DFT results

Q: What does r2SCAN meta-GGA give for cubic Mg2RhGa (Fm-3m)?
A: The modulus of elasticity in shear is 24 GPa and the Young's modulus is 66 GPa.

Q: What does r²SCAN+rVV10 give for orthorhombic Ac3MgIr (Imm2)?
A: The E_f is -0.39 eV per atom.

Task: estimate the DFT (PBEsol) result for layered α-LiAlO2.
Answer: modulus of elasticity in shear 108 GPa and Young's modulus 260 GPa

Task: estimate the DD-r²SCANH with spin-orbit coupling result for orthorhombic Ba3ScSb3 (Cmce).
Answer: calculated bandgap 1.47 eV

Q: What does HSE06 hybrid DFT give for hexagonal RbNbO2 (P6_3/mmc)?
A: The calculated bandgap is 1.46 eV.

Q: What does DFT (PBEsol) give for BaSrSiO4 (P212121)?
A: The bulk elastic modulus is 86 GPa.

Task: estimate the HSE06 hybrid DFT result for orthorhombic BaSrSmGaS5 (Ima2) (remark: 4f levels left out).
Answer: calculated bandgap 2.74 eV

Task: estimate the r²SCANh result for triclinic Hg5Cd11P32 (P1).
Answer: calculated bandgap 1.10 eV

Task: estimate the r2SCAN meta-GGA result for the (101) surface of BaPdPtIn2 (P4/nmm).
Answer: specific surface energy 0.84 J/m²

Q: What does DFT (PBEsol) give for the (130) surface of TiTa3Si2 (Cmmm)?
A: The specific surface energy is 2.79 J/m².

Q: What does r²SCAN+D4 give for rhombohedral GeSi4As (R-3m)?
A: The cell volume per atom is 20.1 Å³ per atom.

Q: What does r²SCAN+rVV10 give for tetragonal KIr2B2 (I4/mmm)?
A: The E_f is -0.28 eV per atom.

Task: estimate the r2SCAN meta-GGA result for the (10-11) surface plane of hexagonal Tb2Ir3Si (P6_3/mmc).
Answer: work function 3.16 eV

Task: estimate the DFT (PBEsol) result for the (105) surface plane of orthorhombic Mn4ScN5 (Immm).
Answer: work function 3.69 eV

Q: What does r²SCAN+rVV10 give for monoclinic CuH2S4 (C2/m)?
A: The net magnetic moment μ is 0.00 μB per atom.

Task: estimate the r2SCAN meta-GGA result for rhombohedral Ra2CeOsO6 (R-3m).
Answer: E_f -2.63 eV per atom

Q: What does PBE0 give for LiSr23Zr4O32 (Cm)?
A: The E_f is -2.92 eV per atom.

Q: What does r2SCAN meta-GGA give for tetragonal CsSc4Ir12Zn2Sn2 (P4/mmm)?
A: The cell volume per atom is 18.1 Å³ per atom.

Task: estimate the r2SCAN meta-GGA result for Al8NbMo3N16H8 (Pmm2).
Answer: calculated density 3.97 g/cm³, E_compound − E_competing phases 70 meV atom⁻¹, cohesive energy Ec 5.07 eV per atom and density of states at the Fermi energy 0.05 per eV per atom

Task: estimate the r2SCAN meta-GGA result for the (211) surface of Sc2WAl3 (P4332).
Answer: work function 3.98 eV

Q: What does the study of a defect (r²SCAN, against HSE06's band edges) give for a Ni interstitial defect in scheelite-type HfSiO4 (I4_1/a)?
A: The formation energy of the defect with the Fermi level at mid-gap, under growth conditions that favour it is 4.38 eV and the interstitial incorporation energy of nickel from its elemental phase, with the Fermi level at the centre of the band gap is 4.38 eV.

Task: estimate the RPBE result for LiThCu4 (Cmmm).
Answer: energy of carbon adsorption with the revised Perdew–Burke–Ernzerhof (RPBE) functional 1.13 eV

Q: What does r2SCAN meta-GGA give for the (111) surface plane of tetragonal W2NiRu (I4/mmm) (no spin)?
A: The work function is 4.67 eV.

Task: estimate the r2SCAN meta-GGA result for monoclinic Mg4PoSe3 (C2/m).
Answer: cell volume per atom 22.6 Å³ per atom

Task: estimate the r2SCAN meta-GGA result for hexagonal Mg3Ni5Pt (P6_322).
Answer: cell volume per atom 13.4 Å³ per atom

Q: What does DFT (PBEsol) give for monoclinic Bi2Zr5O13 (P2_1/c)?
A: The modulus of elasticity in shear is 63 GPa and the Young's modulus is 157 GPa.

Task: estimate the HSE06 hybrid DFT result for tetragonal TiCuAuIn (I-4m2) (remark: the magnetic order is undecided).
Answer: largest atom-resolved magnetic moment 0.94 μB and saturation magnetization 0.00 T

Q: What does r2SCAN meta-GGA give for monoclinic Ta2S (P2/c)?
A: The calculated bandgap is 0.00 eV.

Task: estimate the r²SCAN+rVV10 result for hexagonal CsNb2AsS2 (P-6m2).
Answer: calculated density 6.15 g/cm³, E_compound − E_competing phases 85 meV atom⁻¹, cohesive energy Ec 5.07 eV per atom and density of states at the Fermi energy 0.21 per eV per atom

Q: What does r2SCAN meta-GGA give for a He interstitial defect in rhombohedral MgTa2O6 (R3)?
A: The Δμ_tot of the cell upon incorporation of a single He atom is 0.00 μB.

Q: What does HSE06 hybrid DFT give for Ge2Se3S (I212121)?
A: The calculated bandgap is 1.95 eV.

Task: estimate the r2SCAN meta-GGA result for a H interstitial defect in tetragonal Hf3Zr4TaC4N4 (I4/mmm).
Answer: binding energy of a single interstitial H atom -1.64 eV and ΔV_rel(H_i) 2.7 Å³